Calculated properties

Compound  Space group  Case  Method  Remark  Substitution energy E$_{sub}$ [eV]
Zr3RuZn2  P-3m1  Hg substituting for Zn, 1 in 12  DFT (PBEsol)  -  0.3
La$_4$Ge$_2$As  No. 122  substitutional Bi on the As site, 1 of 4 replaced  DFT (r2SCAN)  -  1.1
InAlP2  I-42d  Cd substituting for In, 1 in 8  hybrid DFT (HSE06)  doubtful: it includes the strain energy of another functional's geometry  1.6
Mg$_2$Cd$_2$STe$_3$  No. 6  substitutional Cl on the S site, 1 of 4 replaced  optB88-vdW  doubtful: it includes the strain energy of another functional's geometry  0.9
Na$_2$TlInS$_4$  No. 10  substitutional Se on the S site (next to 2 In, 3 Na and 1 Tl), 1 of 16 replaced  hybrid DFT (HSE06)  -  0.1
ZrS$_2$  No. 186  substitutional Hf on the Zr site, 1 of 8 replaced  HSE06+D3(BJ)  doubtful: it includes the strain energy of another functional's geometry  -0.1
LiFePO4  Cmcm  Cu substituting for Fe, 1 in 4  DFT (r2SCAN)  doubtful: the reference from which the result counts may be unsound  1.1
rock-salt ScS  No. 225  substitutional Bi on the Sc site, 1 of 27 replaced  DFT (PBEsol)  doubtful  5.5
MgNiSn2  Cmmm  Fe substituting for Ni, 1 in 9  DFT (r2SCAN)  -  1.0
Ti$_3$AuC  No. 221  substitutional Si on the C site, 1 of 8 replaced  AM05  doubtful: it includes the strain energy of another functional's geometry  4.4
Ruddlesden–Popper Sr$_3$Ti$_2$O$_7$  -  substitutional Bi on the Sr site (12-fold site), 1 of 6 replaced  SCAN  doubtful: it includes the strain energy of another functional's geometry  6.5
ScInAl$_2$N$_4$  No. 25  substitutional Cd on the Al site (site 1 of 2), 1 of 8 replaced  DFT (PBEsol)  -  5.1
Y$_4$Rh$_3$Pt  No. 123  substitutional Pd on the Pt site, 1 of 4 replaced  DFT (PBEsol)  -  0.6
Na$_3$InCl$_6$  No. 148  substitutional Te on the Cl site, 1 of 18 replaced  DFT (LDA)  doubtful: it includes the strain energy of another functional's geometry  3.6
K2CdO2  Pbcn  Sr substituting for K, 1 in 16  PET-MAD-S 1.6 (machine-learned potential)  -  -1.8
BaCoGa4  Pmma  Ni substituting for Co, 1 in 4  MACE-MPA-0 (machine-learned potential)  -  -0.2
Zr6AuSn  Pm-3  Ga substituting for Sn, 1 in 4  PET-OMat-S (machine-learned potential)  -  0.3
KAsSe2  Cc  I substituting for Se (site 2 of 4), 1 in 16  AM05  doubtful: it includes the strain energy of another functional's geometry  0.4
CuBC$_4$N$_4$  No. 215  substitutional Ti on the Cu site, 1 of 4 replaced  r2SCAN+rVV10  -  -0.5
CaIn$_2$Ge$_2$  No. 164  substitutional Na on the Ca site, 1 of 6 replaced  r2SCAN+SOC  -  1.4
Sn$_4$Si$_4$C$_5$Ge$_3$  No. 1  substitutional Al on the Si site (site 2 of 4), 1 of 8 replaced  DFT (r2SCAN)  doubtful  -0.3
3R-AgInO$_2$  -  substitutional Ir on the In site, 1 of 7 replaced  hybrid DFT (HSE06)  doubtful: it includes the strain energy of another functional's geometry  2.5
Sc2Ge  P4/nmm  Sn substituting for Ge, 1 in 8  WC  doubtful: it includes the strain energy of another functional's geometry  0.5
kusachiite (Bi$_2$CuO$_4$)  -  substitutional Mo on the Bi site, 1 of 8 replaced  BEEF-vdW  not the ground state; doubtful: it includes the strain energy of another functional's geometry  -1.1
CuAsO$_4$  No. 82  substitutional Au on the Cu site, 1 of 4 replaced  hybrid DFT (HSE06)  doubtful: it includes the strain energy of another functional's geometry  0.7
Cu$_2$HgIn$_2$S$_5$  No. 1  substitutional Al on the In site (site 1 of 2), 1 of 8 replaced  r2SCAN+D3(BJ)-ATM  -  -1.2
Li$_4$TeO$_5$  No. 2  substitutional F on the O site (site 5 of 5), 1 of 20 replaced  DFT (r2SCAN)  -  -0.2
Sr$_3$Sc$_2$Cu$_2$O$_5$Se$_2$  No. 139  substitutional Bi on the Se site, 1 of 4 replaced  hybrid DFT (HSE06)  doubtful: it includes the strain energy of another functional's geometry  2.9
WInO$_4$  No. 14  substitutional N on the O site (2-fold site), 1 of 16 replaced  hybrid DFT (HSE06)  doubtful: it includes the strain energy of another functional's geometry  2.2
AgCd$_2$AlO$_4$  No. 121  substitutional Bi on the Cd site, 1 of 8 replaced  vdW-DF-cx  doubtful: it includes the strain energy of another functional's geometry  0.9
WMoSeTe$_3$  -  substitutional S on the Te site (site 1 of 3) in a sheet, 1 of 18 replaced  TM  doubtful: it includes the strain energy of another functional's geometry  -1.1
Rb$_2$CdPb  No. 63  substitutional Bi on the Pb site, 1 of 8 replaced  DFT (PBEsol)  doubtful  -0.6